First-principles data

α-PbO2-type TiO2 with 1 La for Ti and 1 F for O in 16 formula units, lowest arrangement found, stress-free by r²SCAN+rVV10 (remark: this method missed its lab check; the rutile cell is partly reconstructed; the rutile cell can't hold a distortion that may lower it; the α-PbO2-type cell is partly reconstructed; these methods wrongly put other TiO2 phases below rutile; the α-PbO2-type cell's phonons weren't tested) -> energy relative to the rutile phase -53.6 meV per formula unit
(001)-oriented polar orthorhombic Hf0.5Zr0.5O2 (space group Pca2_1) between short-circuited (110)-oriented tungsten electrodes, 8 cation planes thick, ordered alloy, bcc W strained to fit the film, abrupt single-domain model, polarization counted from cubic fluorite, with Ti in place of all the outermost cations at its top interface, polarized away from the top interface by LDA on r²SCAN+rVV10 geometries (remark: the same calculation in HSE06 missed its lab check) -> electron barrier (interface that the polarization points away from) 1.52 eV, electron barrier (interface that the polarization points toward) 1.61 eV, hole barrier (interface that the polarization points away from) 2.51 eV, hole barrier (interface that the polarization points toward) 2.42 eV